Simulation summary

With PBEsol on HSE06 geometries, we obtain for the Co$_{\mathrm{Si}}$ defect in zinc-blende SiGe (an ordered alloy, charge 0, spin 1/2, about C3v symmetry) (remark: another electronic state than HSE06's; may be spin-contaminated) a total spin population on the Co atoms of 0.82 electrons, a total spin population on the Ge atoms of 0.10 electrons and a total spin population on the Si atoms of 0.08 electrons.
With DD-PBE0 on HSE06 geometries, we obtain for the Co$_{\mathrm{La}}$ defect in hexagonal lanthanum(III) oxide (charge -2, spin 1, about C1 symmetry) a total spin population on the Co atoms of 1.99 electrons, a total spin population on the La atoms of -0.04 electrons and a total spin population on the O atoms of 0.05 electrons.